Cd6S2SeTe3 [P3m1, trigonal], ε_biax = -2.4% in the (10-10) plane by SOGGA11 → V/N 32.8 Å³/atom